First-principles data

When Sc2ReRu [Fm-3m] is calculated with r2SCAN, the net magnetic moment is 0.00 μB/atom.